Compound  Space group  System  Functional  Remark  Result
Ga2AlBN4  #8  -  rVV10  -  smallest first-neighbour distance of nitrogen 1.441 Å; maximum first-shell bond length around nitrogen 1.822 Å
ordered Sn0.5Ge1.5SiN4  #6  -  PBE  -  smallest first-neighbour distance of nitrogen 1.753 Å
ordered Mo0.375W0.625N  #12  -  PBE  -  smallest first-neighbour distance of nitrogen 2.176 Å; maximum first-shell bond length around nitrogen 2.208 Å
Ga3AlN2AsP  #8  -  LDA  -  smallest first-neighbour distance of nitrogen 1.945 Å; maximum first-shell bond length around nitrogen 2.042 Å
YInN2  #11  -  r2SCAN  -  smallest first-neighbour distance of nitrogen 2.302 Å; maximum first-shell bond length around nitrogen 2.473 Å
NaAgLi2H8N4  #5  -  PBEsol  -  smallest first-neighbour distance of nitrogen 1.031 Å; maximum first-shell bond length around nitrogen 1.039 Å
ordered Ga0.75Al0.25N  #6  -  PBEsol  -  smallest first-neighbour distance of nitrogen 1.895 Å; maximum first-shell bond length around nitrogen 1.961 Å
HfTa2Nb2N5  I4mm  +1.5% biaxial strain in the (001) plane, other dimensions held  PBEsol  doubtful  smallest first-neighbour distance of nitrogen 2.148 Å
ordered Ge1.5Si1.5N4  #5  -  LDA  -  smallest first-neighbour distance of nitrogen 1.721 Å; maximum first-shell bond length around nitrogen 1.851 Å
ordered YScAl0.5In0.5N3  #10  -  r2SCAN  -  smallest first-neighbour distance of nitrogen 2.171 Å; maximum first-shell bond length around nitrogen 2.425 Å
ordered Hf0.25Ti0.75N  #12  -  r2SCAN  -  smallest first-neighbour distance of nitrogen 2.087 Å; maximum first-shell bond length around nitrogen 2.226 Å
ordered SnGe0.5Si1.5N4  #6  -  PBE  -  smallest first-neighbour distance of nitrogen 1.712 Å; maximum first-shell bond length around nitrogen 2.069 Å
Ga3P2N  #9  -  PBEsol  -  smallest first-neighbour distance of nitrogen 1.977 Å; maximum first-shell bond length around nitrogen 2.032 Å
Nb2CN  #12  -  r2SCAN  -  smallest first-neighbour distance of nitrogen 2.141 Å; maximum first-shell bond length around nitrogen 2.316 Å
ZnGeN2  #160  pressure: 7.5 GPa  PBEsol  doubtful  smallest first-neighbour distance of nitrogen 1.765 Å
Y2Sc2InN5  #107  under biaxial strain of +2% in the (001) plane  PBEsol  doubtful  smallest first-neighbour distance of nitrogen 2.200 Å